## MgNa2SnTe4 (I-4)
DSH results
calculated minimum vertical band gap: 2.685 eV

## CO<sub>2</sub> (carbon dioxide) (Pbcn)
GW (G0W0 from HSE06) results
calculated minimum vertical band gap: 11.00 eV

## Hf2O6SnZn (R3)
N12-SX results
calculated minimum vertical band gap: 4.503 eV
median energy of optical transitions: 8.812 eV

## Bi2Te2ICl (P3m1)
r2SCAN+D3(BJ) results
calculated minimum vertical band gap: 1.179 eV

## SrPdTe (I4<sub>1</sub>md)
PBEsol0 results
calculated minimum vertical band gap: 1.526 eV

## C<sub>22</sub>H<sub>14</sub>N<sub>2</sub> (P2<sub>1</sub>/c), external pressure of 1.5 GPa
HISS results
calculated minimum vertical band gap: 2.908 eV

## C<sub>10</sub>H<sub>7</sub>I<sub>2</sub>NO<sub>3</sub>S (P-1)
TASK results
calculated minimum vertical band gap: 3.044 eV

## PbHfS<sub>3</sub> (R-3), +1.5% [11-20]/[0001] shear strain
HSE06 results
calculated minimum vertical band gap: 2.480 eV
energy relative to the unstrained structure: 0.376 meV per atom
tangential stress: 0.316 GPa